otherwise clean Si(001)-2×1, with its top layer of Ge, reaction SiHCl* → SiH* + Cl* (decomposition of an adsorbed fragment; the group's Cl moves to a surface Ge atom that is three or more bonds from its site) bridging neighbouring atoms of two dimers in one row (Ge and Ge), 2.36 nm² cell; transition-state theory on r²SCAN+rVV10 (remark: this method missed its lab check on barriers; a state with two lone dangling bonds may have a lower, spin-polarized form); log10(k/s⁻¹) from the start of the reaction path at 400 °C: 5.4; log10(k/s⁻¹) from the start of the reaction path at 600 °C: 7.2; log10(k/s⁻¹) from the start of the reaction path at 800 °C: 8.2; log10(k/s⁻¹) from the start of the reaction path at 1000 °C: 9.0
amorphous SiO2 surface with an OH density of 4.1 nm⁻², etch step (*O)3SiF + HF(g) + H2O(g) → (*O)2SiF2 + *OH + H2O(g) (HF breaking the Si-O back bond, with H2O as the proton's relay), site with one Si atom initially bonded to one F (1.58 Å) and three O (1.60, 1.61, 1.63 Å), 1.45 nm² surface cell; transition-state theory on HSE06-D3(BJ)//r²SCAN+rVV10 (remark: r2SCAN+rVV10 missed its lab check on barriers; one patch of a glass that a learned potential made; one site of one small amorphous model; the reference surface relaxed to a lower form; the surface is metastable, as it has a lower form); log10 of the unimolecular rate constant in s⁻¹ at 25 °C, adsorbed state to transition state: -3.7; log10 of the unimolecular rate constant in s⁻¹ at 250 °C, adsorbed state to transition state: 2.7; log10 of the unimolecular rate constant in s⁻¹ at 600 °C, adsorbed state to transition state: 6.0
a-Si3N4 (NH2 areal density = 4.3 nm⁻², NH areal density = 4.3 nm⁻²), etch step (*N)2SiF2 + HF(g) + NH3(g) → (*N)SiF3 + *NH + NH3(g) (HF breaking the Si-N back bond, with NH3 as the proton's relay; once the site has reacted with 1 HF), cleavage of the 1.75 Å bond of the Si initially coordinated by F at 1.59 and 1.61 Å and N at 1.73 and 1.75 Å, cell area 1.16 nm²; transition-state theory on rev-vdW-DF2//r²SCAN+rVV10 (remark: r2SCAN+rVV10 missed its lab check on barriers; a lower path may exist; its edge-sharing tetrahedra may be unusually reactive; one patch of a glass that a learned potential made; one site of one small amorphous model; the surface is metastable, as it has a lower form); common logarithm of the rate coefficient in s⁻¹ for crossing the barrier from the adsorbed state at 25 °C: -11.5; common logarithm of the rate coefficient in s⁻¹ for crossing the barrier from the adsorbed state at 250 °C: -2.0; common logarithm of the rate coefficient in s⁻¹ for crossing the barrier from the adsorbed state at 600 °C: 3.0
otherwise H-terminated Si(001)-(2×1), reaction C2H5* → H* + C2H4(g) (β-hydride elimination; the group's β H atom goes to the Si atom that bore the alkyl) at the two atoms of one dimer (Si-C2H5 and Si-H), slab model with a 2.36 nm² lateral cell; transition-state theory on HSE06-D3(BJ)//r²SCAN+rVV10 (remark: not checked against measurements); common logarithm of the reaction rate constant over the barrier (s⁻¹) at T = 400 °C: -13.0; common logarithm of the reaction rate constant over the barrier (s⁻¹) at T = 600 °C: -6.9; common logarithm of the reaction rate constant over the barrier (s⁻¹) at T = 800 °C: -3.1; common logarithm of the reaction rate constant over the barrier (s⁻¹) at T = 1000 °C: -0.5
H-covered 4H-SiC(0001) with bilayer steps, apart from the reacting sites, reaction SiH2(g) + CH3* → CH2(SiH3)* (insertion in a surface bond) at a surface C atom at a step's edge, neighbouring C capped by H, 2.62 nm² simulation cell; transition-state theory on ωB97M-V//r²SCAN+rVV10 (remark: not checked against measurements); log10 of the rate coefficient in s⁻¹ for crossing the barrier out of the adsorbed state at 1100 °C: 7.5; log10 of the rate coefficient in s⁻¹ for crossing the barrier out of the adsorbed state at 1350 °C: 8.3; log10 of the rate coefficient in s⁻¹ for crossing the barrier out of the adsorbed state at 1600 °C: 8.8
otherwise H-covered Ge(001)-2×1, reaction Cl* + H* → HCl(g) (recombinative desorption; both atoms leave one Ge atom) with both atoms from the first of two neighbouring top atoms that aren't dimerised (GeH-Cl and SnH-H), 2.56 nm² cell; transition-state theory on rev-vdW-DF2//r²SCAN+rVV10 (remark: r2SCAN+rVV10 missed its lab check on barriers); common logarithm of the reaction rate constant over the barrier (s⁻¹) at T = 300 °C: -0.2; common logarithm of the reaction rate constant over the barrier (s⁻¹) at T = 400 °C: 1.9; common logarithm of the reaction rate constant over the barrier (s⁻¹) at T = 500 °C: 3.5
H-covered Al0.25Ga0.75N(0001) surface, reaction H* + H* → H2(g) (recombinative desorption) at two neighbouring top atoms (Ga-H and Ga-H), 3/4 ML H, 1.04 nm² supercell; transition-state theory on ωB97M-V//r²SCAN+rVV10 (remark: r2SCAN+rVV10 missed its lab check on barriers; one random arrangement of the alloy); common logarithm of the reaction rate constant over the barrier (s⁻¹) at T = 700 °C: -0.2; common logarithm of the reaction rate constant over the barrier (s⁻¹) at T = 900 °C: 2.3; common logarithm of the reaction rate constant over the barrier (s⁻¹) at T = 1100 °C: 4.1
H-covered AlN(0001) surface, reaction GaCH3(g) + H* → GaH(CH3)* (insertion in a surface bond) at a surface Al atom, 3/4 ML H, 1.00 nm² supercell; transition-state theory on r²SCAN+rVV10 (remark: not checked against measurements; the saddle may be that of another motion); log10 of the rate coefficient in s⁻¹ for crossing the barrier out of the adsorbed state at 1100 °C: 7.6; log10 of the rate coefficient in s⁻¹ for crossing the barrier out of the adsorbed state at 1350 °C: 8.4; log10 of the rate coefficient in s⁻¹ for crossing the barrier out of the adsorbed state at 1600 °C: 9.0
clean, fully strained Si0.75Ge0.25(001)-2×1, lattice-matched in plane to Si (strain −1.0%), reaction SiH2Cl2(g) → SiHCl2* + H* (dissociative adsorption) at the two atoms of one dimer (bare Si and bare Si), slab model with a 2.36 nm² lateral cell; transition-state theory on rev-vdW-DF2//r²SCAN+rVV10 (remark: r2SCAN+rVV10 missed its lab check on barriers; one random arrangement of the alloy); log10 of the rate coefficient in s⁻¹ for crossing the barrier out of the adsorbed state at 800 °C: 10.6; log10 of the rate coefficient in s⁻¹ for crossing the barrier out of the adsorbed state at 1000 °C: 10.8
bare GaN(10-10), reaction HfCl4 → HfCl3* + Cl* (dissociative adsorption), 0.99 nm² cell; transition-state theory on HSE06-D3(BJ)//r²SCAN+rVV10 (remark: r2SCAN+rVV10 missed its lab check on barriers); log10 of the rate coefficient in s⁻¹ for crossing the barrier out of the adsorbed state at 100 °C: 8.5; log10 of the rate coefficient in s⁻¹ for crossing the barrier out of the adsorbed state at 200 °C: 9.4; log10 of the rate coefficient in s⁻¹ for crossing the barrier out of the adsorbed state at 300 °C: 10.1; log10 of the rate coefficient in s⁻¹ for crossing the barrier out of the adsorbed state at 400 °C: 10.5